Within ωB97X-D3(BJ), the reactant complex of the gas-phase protolysis NiClF + HF → NiF2 + HCl (triplet) is found to have a ΔS(298 K, 1 bar) relative to separated reactants of -116.3 J/(mol K), a length of the extra fluorine-hydrogen bond connecting the two reaction partners of 1.57 Å, a Mayer bond index of the additional F–H bond joining the two reactants of 0.14, a Hirshfeld charge of the first reactant fragment of -0.05 e and an integrated spin density on the atoms of reactant 1 of 1.96.
Within ωB97X-D3(BJ), the gas-phase reaction HfI4 + SiH3OH → Hf(OSiH3)I3 + HI (second reactant: a molecular model of a lone silanol, in its smallest model; surface modeled: silica) is found to have a Δ_rS(298 K, 1 bar) of 7.4 J/(mol K).
Within rev-vdW-DF2, the band of the bend of CH bonded to two C, Ir and Pt (mixed with the C-C stretch of CH bonded to two C and Pt; C-C stretch of CH2 bonded to C and Ir; the 3rd highest in wavenumber of 5 such; one mode per cell) at the reacting site after the step Pt(MeCp)Me3 → C9H15Pt* + H* (Pt(MeCp)Me3 dissociates at a C-H bond of the ring's methyl) on clean Ir(111) (lateral cell size 1.0 nm²) (remark: not checked against measurements; the product may have lower forms) is found to have an out-of-plane IR intensity per cell of 0.5 km/mol.
A Co_Mg center in MgZn₇Se₈ (F4̄3m, No. 216) (alloy with ordered site occupancies, growth conditions best suited to forming the defect, μ_Co − μ_Co(elemental) = -0.13 eV, μ_Mg − μ_Mg(elemental) = -2.42 eV) was studied in r²SCAN with HSE06 band edges (remark: the defect may not keep this charge in a larger cell; not checked against measurements), where its formation energy (charge +3, Fermi level at VBM) equals 0.69 eV and its formation energy (charge +2, Fermi level at VBM) equals 0.56 eV.
The reaction NH3 → NH2* + H* (dissociative adsorption) on pristine RuO₂(110) surface (1.18 nm² slab cell) was studied in RPBE//r²SCAN+rVV10 (remark: r2SCAN+rVV10 missed its lab check on barriers; its electronic state is in doubt; r2SCAN+rVV10's magnetism here may be an artefact), where its energy barrier measured from the adsorbed state equals 0.64 eV, its relative energy of the transition state (zero = separated reactants) equals -0.53 eV and its reverse reaction barrier equals 0.05 eV.
Within HSE06, an O atom (bonded to 3 Al at 1.73 to 1.82 Å; 3.3 Å from the defect's centre; 4.1 Å into the amorphous Al2O3 from the interface) at an O vacancy with 2 N in place of 2 O beside it (charge +5; spin moment 1 μB; 0.9 Å into the amorphous Al2O3 from the interface) in a stack of a-Al₂O₃/a-InGaZn₄O₇ stack (remark: one small model of the interface; includes a wider rearrangement of the stack; atoms move off their sites) is found to have an O IAO charge (ground state) of -0.91 e.
Within optB88-vdW//rev-vdW-DF2, the formation of CHOH* and O* from HCOOH* on the Mo(321) slab with Cp preadsorbed at a surface density of 2.4 nm⁻² (simulation cell of 1.67 nm² in the surface plane) (remark: the same calculation in rev-vdW-DF2 missed its lab check on clean surfaces' barriers; the layer has a lower arrangement that the search missed; the clean surface's cell may differ in width) is found to have a transition-state destabilization relative to the clean surface, both energies referenced to the gas (positive = less stable) of -0.17 eV.
Zn-Ti co-doped wurtzite AlN with 8.33% Zn and 8.33% Ti on the cation sites ((0001) film, +2% biaxial strain, Al₄₀Zn₄Ti₄N₄₈ SQS cell, homogeneous polarization switching via the h-BN-like structure) was studied in LDA (remark: not checked against measurements), where its switching barrier E_b equals 189.0 meV per formula unit, its reaction energy of polarization switching, E_final − E_initial, without dopant rearrangement equals 2.1 meV per formula unit and its spontaneous polarization P_s (half the switched charge along c) equals 120.3 μC/cm2.
Within RPBE//r²SCAN+rVV10, the reaction B(CH3)3(g) → B(CH3)2* + CH3* (dissociative adsorption) at the two atoms of one dimer (bare Si and bare Si) on 2×1-reconstructed Si(001) with all other surface sites terminated by Cl (periodic cell with a 2.36 nm² cross section) (remark: r2SCAN+rVV10 missed its lab check on barriers) is found to have a reaction barrier with respect to the adsorbed initial state of 0.47 eV, a transition state energy E_TS referenced to the non-interacting reactants of 0.84 eV, a reverse barrier height of 1.89 eV and an overall activation energy (maximum energy increase from any state to any later state) of 0.84 eV.
In on Al's site near the interface of Al2O3 on As-terminated In0.5Ga0.5As(001) (1.3 Å into amorphous Al₂O₃ from interface 1, the upper As-terminated In₀.₅Ga₀.₅As(001) face against Al₂O₃, site bonded to 4 O) was studied in HSE06 (remark: one site in one model; shallow levels aren't counted), where its stable charge state across the In₀.₅Ga₀.₅As band gap equals 0.00 e.
Within HSE06, a Si dangling bond (backed by two Si and one Ge, a centre of the Pb family) near the interface of SiO₂ on Si₀.₇₅Ge₀.₂₅(001) coherently strained to Si (0.9 Å into the Si0.75Ge0.25 from interface 1, total charge 0, reaction: Si• + HF → Si-F + H) (remark: one path at one site in one model; not checked against measurements) is found to have a total-energy change from separated reactants to separated products of 0.33 eV.
Mo substituting for Al at the coincidence interface of RuAl(110) with Ta-terminated WC-type TaN(0001) (one solute atom per 1.51 nm², matched at 6:10 surface cells, rotated by 24.7°, TaN strained by 1.6% and -0.5%) was studied in PBEsol (remark: the same calculation in r2SCAN missed its lab check; an idealized interface, with no sites tried inside the TaN; the conductor would break within itself first), where its change in ideal work of separation per segregant atom, Rice-Wang thermodynamic model, segregant on the RuAl fracture surface (negative if embrittling) equals -0.20 eV.
Within LAK on r²SCAN geometries, a Zn atom (bonded to 4 O; to 3 O without the defect; 3.58 Å from the defect) at an O vacancy (charge +2; the missing O was bonded to 2 Ga and 1 Zn; nearest metals Zn at 2.0 Å, Ga at 2.2 Å, Ga at 2.9 Å, Zn at 3.3 Å and Ga at 3.5 Å) in amorphous ternary oxide containing gallium and zinc in a mole ratio of 1 to 1 (remark: such values missed their lab check; a learned potential made the glass) is found to have a ⁶⁷Zn quadrupolar coupling constant C_Q of 43.4 MHz.
Sr on Hf's site next to interstitial H in HfZrO4 (Pc) (polar orthorhombic phase, Hf and Zr in alternate (001) planes, charge -3) was studied in r2SCAN, where its Q_O (Bader, single atom at r = 3.1 Å from the defect centre) equals -1.34 e, its Q_O (Bader, single atom at r = 3.3 Å from the defect centre) equals -1.32 e, its mean Bader charge on 3 O atoms at 3.4 Å from the defect centre equals -1.34 e, its Q_O (Bader, single atom at r = 3.6 Å from the defect centre) equals -1.35 e, its Q_Hf (Bader, single atom at r = 3.7 Å from the defect centre) equals 2.64 e and its Q_O (Bader, single atom at r = 4.3 Å from the defect centre) equals -1.30 e.
The reaction SiH4 → SiH3* + H* (dissociative adsorption) on clean Ti(0001) (1.19 nm² slab cell) was studied in r²SCAN+rVV10 (remark: not checked against measurements; other bonds change too; r2SCAN+rVV10's magnetism here may be an artefact), where its energy of reaction, from isolated reactants to product equals -4.57 eV.
A F_O-Hf_Y pair in cubic yttrium sesquioxide (charge -2, spin 1, on the Y site with 6 O at a mean 2.28 Å, about C1 symmetry, nucleus: Y with 6 O at 2.23 to 2.39 Å, 3.8 Å from the atom with the most spin) was studied in PBEsol on HSE06 geometries (remark: hardly checked against measurements for such a metal; the orbital term is left out, and may be large; the isotropic part lacks core polarization), where its A_iso(⁸⁹Y) equals -11.5 MHz and its anisotropic ⁸⁹Y hyperfine parameter b (A∥ = a + 2b) equals -1.35 MHz.
an excess Mn atom in non-crystalline Si₃N₄ (charge state q = 0, lowest-energy site per supercell, averaged over supercells) was studied in r2SCAN (remark: a learned potential made the glass; the guest binds to a flaw of the glass in some cells), where its QTAIM charge of Mn equals 1.20 e and its total magnetisation equals 4.5 Bohr magnetons.
Within HSE06, a Si vacancy near the interface of a HfO₂/SiO₂ bilayer on Si₀.₇₅Ge₀.₂₅(001) strained to match Si (d = 3.1 Å from interface 4 on the Si₀.₇₅Ge₀.₂₅ side, lower Si₀.₇₅Ge₀.₂₅ (001) face contacting SiO₂, 2×Ge + 2×Si coordination) (remark: one site in one model; shallow levels aren't counted; a nearby site is lower; a lower state of another sort isn't counted) is found to have a thermodynamically stable charge state for E_F at the Si₀.₇₅Ge₀.₂₅ valence band maximum of 0.00 e and a q(E_F = E_CBM), Si₀.₇₅Ge₀.₂₅ of -2 e.
gaseous GaCl2(OMe) (name: dichloro(methoxo)gallium) was studied in binary-encounter-Bethe (BEB) theory on Hartree-Fock orbitals with an ωB97M-V threshold (remark: this method missed its lab check), where its maximum total EI cross section equals 12.5 Å².
Within RPBE at r²SCAN's lattice, a C_O-Ga_In pair in c-diindium trioxide (charge +2, C1 symmetry, local vibrational mode: the 3rd highest of 3 found about its light atoms, mainly a stretch of Ga-C) (remark: its lab check passed, but had no case like this) is found to have a harmonic vibrational frequency of 782 cm⁻¹.
Within r2SCAN, an In atom (bonded to 5 O; 3.85 Å from the defect) at interstitial H (charge -1; as H on metal; nearest metals Zn at 1.8 Å, In at 1.8 Å, In at 2.7 Å, Zn at 3.3 Å and Zn at 3.3 Å) in amorphous indium gallium zinc oxide with an atomic ratio of In:Ga:Zn = 3:2:1 (remark: not checked against measurements; a learned potential made the glass; usually not the lowest form at this charge; without the cell's charged background, about 0.2 eV higher per unit of positive charge; with the core hole its sign may differ) is found to have an In 1s BE shift (initial state only) vs. mean In BE of the defect-free film of 0.32 eV and an In 1s binding energy shift in the initial-state approximation, relative to the same atom without the defect of -0.27 eV.
A Cd_Ga-P_N pair in wurtzite gallium mononitride (most stable geometry for each charge state) was studied in r2SCAN (remark: the pair may not be bound; not checked against measurements), where its relaxation volume ΔV_rel of the -1 charge state, Fermi energy at the valence band edge equals 22.3 Å^3, its charge-state -1 relaxation volume, Fermi level pinned to the conduction band edge equals 16.6 Å^3, its linear strain dependence of the formation energy under in-plane biaxial tension on (001), defect charge -1, Fermi level pinned at the valence band edge equals -429 meV/% and its linear coefficient of E_f(ε) for uniaxial stress in the [100] direction, ε > 0 in tension, charge state -1, ε_F at the VBM equals -145 meV/%.
the aqueous cleavage of the Ge-Ge bond of Ge(GeH3)(OH)2-GeH3 (a cluster model of germanium) by HF2⁻ (3 further explicit waters, etchant at 1 mol/L, associative path) was studied in LC-ωPBE-D3(BJ)/SMD//B3LYP-D4 (remark: this method missed its lab check), where its relative Gibbs energy of the pre-reactive complex (25 °C, separated reactants as zero) equals 21.4 kJ mol⁻¹, its Gibbs free energy of the first intermediate (adduct) relative to the separated reactants at 25 °C equals 38.9 kJ mol⁻¹, its Gibbs free energy ΔG at 25 °C of the second transition state, in which the Ge–Ge bond breaks, referenced to infinitely separated reactants equals 133.1 kJ mol⁻¹, its second-intermediate free energy referenced to the free reactants (bond broken, entering group bonded to the centre, 25 °C) equals 125.0 kJ mol⁻¹ and its ΔG(TS3, H transfer) vs. separated reactants at 25 °C equals 122.7 kJ mol⁻¹.
Within HSE06, Ti on Hf's site in HfO2 (Pca21) (charge -2, spin 1, about C1 symmetry, nucleus: Hf with 7 O at 2.06 to 2.28 Å, 3.51 Å from the atom with the most spin) (remark: the electron may be partly the host's own) is found to have a spin-up minus spin-down electron count in the atom's Voronoi cell of 0.003 electrons and a N_d↑ − N_d↓ in the atom's PAW sphere of 0.002 electrons.